{"formula": "TaHfSe4", "case": "Cl_Se center (next to 1 Hf and 2 Ta) in a sheet, dopant: Cl, 12.5%", "xc": "DFT-PBEsol", "remark": "doubtful", "E_vac − EF [eV]": 5.05}
{"formula": "orthorhombic Sn3Si2CGe4(100) surface", "sg": "Imm2, #44", "case": "6.0 Å slab", "xc": "DFT-PBEsol", "E_vac − EF [eV]": 4.63}